Calculated properties

Formula & Case & Method & Remark & Oxygen-17 quadrupolar coupling C_Q [MHz] \\
\hline
amorphous InGaZnO4 of low density (5.24 g/cm³) & O atom (bonded to 1 In and 2 Zn; 3.63 Å from the defect) at an O vacancy (charge 0; the missing O was bonded to 2 Ga and 1 Zn; nearest metals Ga at 1.7 Å, Ga at 1.8 Å, Zn at 1.9 Å, Zn at 2.9 Å and Zn at 3.6 Å) & HSE06 on r2SCAN geometries & such values missed their lab check; a learned potential made the glass & 4.26 \\